## ZrSiO4 (I41/amd), Ce on Si's site
r2SCAN with HSE06 band edges results
remark: such peaks were too low in GaN; not checked against measurements
emission peak energy for radiative hole capture in charge state -1: 3.82 eV

## cubic zinc sulfide, Co on the Zn site
r2SCAN with HSE06 band edges results
remark: such peaks were too low in GaN; this method missed its lab check on levels
emission peak energy for radiative hole capture in charge state -1: 2.46 eV

## cubic InAl₃P₄ (P4̄3m), Ba on the In site, ordered alloy
r2SCAN with HSE06 band edges results
remark: such peaks were too low in GaN; this method missed its lab check on levels
Eem (radiative e⁻ capture, initial charge 0): 0.95 eV

## trigonal yttrium oxyfluoride, Cr on the Y site
r2SCAN with HSE06 band edges results
remark: such peaks were too low in GaN; this method missed its lab check on levels
Eem (radiative e⁻ capture, initial charge +1): 1.83 eV

## zinc blende gallium phosphide, Ag interstitial defect
r2SCAN with HSE06 band edges results
remark: a lower state may be missing; such peaks were too low in GaN
emission peak energy for radiative hole capture in charge state -1: 1.09 eV

## orthorhombic lead zirconate, Ge on the Pb site, at the 4g position with 4 O nearest neighbors at 2.50 Å on average
r2SCAN with HSE06 band edges results
remark: such peaks were too low in GaN
emission peak energy for radiative hole capture in charge state -2: 2.41 eV

## ferroelectric LiTaO3 (R3c), Pb on Li's site
r2SCAN with HSE06 band edges results
remark: such peaks were too low in GaN
Eem (radiative e⁻ capture, initial charge +3): 1.43 eV

## cristobalite-like germanium diselenide (I4̄2d), Pb on the Ge site
r2SCAN+rVV10 with HSE06 band edges results
remark: such peaks were too low in GaN
emission peak energy for radiative hole capture in charge state -2: 1.11 eV